{"formula": "Ba2Cu2USe6", "sg": "C2/m, #12", "xc": "r2SCAN+rVV10", "net magnetization [μB per atom]": 0.00}
{"formula": "Cu3ReCl2F6", "sg": "C2/m", "xc": "r2SCAN+rVV10", "net magnetization [μB per atom]": 0.17}
{"formula": "FeNiIr2", "sg": "I4/mmm, #139", "xc": "DFT (r2SCAN)", "net magnetization [μB per atom]": 0.00}
{"formula": "Sc2Fe2Ge2C", "sg": "C2/m, #12", "xc": "DFT (r2SCAN)", "net magnetization [μB per atom]": 0.00}
{"formula": "MnFe2F6", "sg": "P42/mnm, #136", "xc": "r2SCAN+U", "net magnetization [μB per atom]": 0.00}
{"formula": "MoCoNi4", "sg": "C2/m", "xc": "DFT (r2SCAN)", "net magnetization [μB per atom]": 0.54}
{"formula": "YbMnO4", "sg": "I41/amd, #141", "xc": "r2SCAN+U", "net magnetization [μB per atom]": 0.17}
{"formula": "α-USi2", "xc": "DFT (r2SCAN)", "net magnetization [μB per atom]": 0.00}
{"formula": "Zr5Co19P12", "sg": "P-62m, #189", "xc": "DFT (r2SCAN)", "net magnetization [μB per atom]": 0.34}
{"formula": "La2Co3", "sg": "Immm, #71", "xc": "DFT (r2SCAN)", "net magnetization [μB per atom]": 0.00}
{"formula": "Nb12NiIn3", "sg": "Pmmm, #47", "xc": "DFT (r2SCAN)", "net magnetization [μB per atom]": 0.00}
{"formula": "Ra2Ce2O5", "sg": "Pbam, #55", "xc": "r2SCAN+U", "net magnetization [μB per atom]": 0.00}
{"formula": "FrEuSiS4", "sg": "P212121", "xc": "r2SCAN+rVV10", "net magnetization [μB per atom]": 0.86}
{"formula": "Ni2GaSe2S", "sg": "Cc, #9", "xc": "DFT (r2SCAN)", "net magnetization [μB per atom]": 0.00}
{"formula": "Sr8InGa2", "sg": "C2/m, #12", "xc": "DFT (r2SCAN)", "net magnetization [μB per atom]": 0.09}
{"formula": "Cs3NaZn2F9", "sg": "P-3m1, #164", "xc": "DFT (r2SCAN)", "net magnetization [μB per atom]": 0.07}